DFT results

Formula & Functional & Result \\
\hline
R$\bar{3}$m Ca$_2$PI(10$\bar{1}$1)/F$\bar{4}$3m SiGe(110) heterostructure & r²SCAN+rVV10 with HSE06 band edges & valence offset (film less substrate) -1.31 eV; conduction offset (film less substrate) 0.01 eV \\
interface of magnesium selenide with Zn$_{0.4375}$Hg$_{0.5625}$Se on InP(001) & HSE06 + SOC & electron barrier from the first layer into the second -1.657 eV; hole barrier from the first layer into the second -1.177 eV; calculated first layer's gap 3.524 eV; calculated second layer's gap 0.690 eV \\